Formula  Space group  System  Method  Remark  Result
ordered TiSi$_{0.5}$Ge$_{1.5}$  Pm, No. 6  -  GGA-PBEsol  doubtful: the average over energy may be far from the value at the Fermi level itself, and can even change the other way  density of states N(E) averaged over approximately E$_F$ ± 0.4 eV 0.345 states/eV per atom
LaNa$_2$S$_2$Te$_2$Y  P2/m, No. 10  -  r2SCAN meta-GGA  doubtful  effective mass of electrons 0.50 m_e
AgAu$_7$In$_2$Sn$_2$  C2/m, No. 12  -  GGA-PBEsol  -  a-axis lattice constant 5.553 Å; cell parameter along the b axis 5.553 Å; c-axis lattice parameter 17.23 Å
AsHf  R3m, No. 160  hafnium-site tantalum (site 2 of 2), 1 in 14  GGA-PBEsol  -  ΔE$_{sub}$ 1.52 eV